{"formula": "La2ScZn", "sg": "P4mm", "xc": "HSE06", "remark": "doubtful: it relaxed to a cell whose proportions differ from the given one's by over 8%", "Θ_D (elastic) [K]": 230.4}
{"formula": "ScLuO3", "sg": "P-6m2", "xc": "PBEsol", "Θ_D (elastic) [K]": 433.5}
{"formula": "Sr4P2BrI", "sg": "No. 166", "xc": "PBEsol", "Θ_D (elastic) [K]": 231.8}
{"formula": "MgGeN2", "sg": "No. 122", "xc": "LDA", "Θ_D (elastic) [K]": 629.6}